DFT results

1. Mg<sub>3</sub>CdTe<sub>4</sub> in P-43m, Ge incorporated on the Mg sublattice, chemically ordered alloy: HSE06 distance from the Ge atom to its nearest neighbour, Te (charge +2) 2.62 Å, displacement of the Ge atom from the lattice site (charge +2) 0.02 Å, distance from the Ge atom to its nearest neighbour, Te (charge 0) 2.89 Å, displacement of the Ge atom from the lattice site (charge 0) 0.01 Å